DFT results

We ran DFT (r2SCAN) on Y3Co2B2N3 (space group I4/mmm) and found that its nearest neighbours (B–N) is 1.51 Å, its nearest neighbours (Co–B) is 2.06 Å and its nearest neighbours (Y–N) is 2.35 Å. We ran r²SCAN+U on MgFeVMo3O14 (space group P21) and found that its nearest neighbours (V–O) is 1.61 Å, its nearest neighbours (Mo–O) is 1.69 Å, its nearest neighbours (Fe–O) is 1.94 Å and its nearest neighbours (Mg–O) is 2.00 Å.